DFT results

* reaction Mo((CH3)3CN)2(N(CH3)2)2* + H* → Mo((CH3)3CN)2(N(CH3)2)* + HN(CH3)2* on Mo(110) precovered with 9.1 H per nm², A = 1.75 nm²: harmonic transition-state theory on RPBE//rev-vdW-DF2 (remark: the barrier may be too low, as DFT didn't follow the whole path; DFT didn't follow the whole path; may be too fast, as any rise to the separated fragments isn't counted) log10 k_fwd (s⁻¹ per site, unit coverages) at 200 °C 0.0, log10 k_fwd (s⁻¹ per site, unit coverages) at 300 °C 2.4, log10 k_fwd (s⁻¹ per site, unit coverages) at 400 °C 4.1
* dissociation of adsorbed Al(C2H5)Cl2 into adsorbed Al(C2H5)Cl and Cl on the Al/Rh-terminated RhAl(110) surface: harmonic transition-state theory on r²SCAN+rVV10//rev-vdW-DF2 (remark: the same calculation in rev-vdW-DF2 missed its lab check on barriers) log10 of the forward rate constant in s⁻¹ at 200 °C 11.2, log10 of the forward rate constant in s⁻¹ at 300 °C 11.5, log10 of the forward rate constant in s⁻¹ at 400 °C 11.6, log10(k_rev/s⁻¹) at 300 °C, per site at unit coverages 11.2, log10 of the reaction probability per incident gas molecule at 300 °C 0.0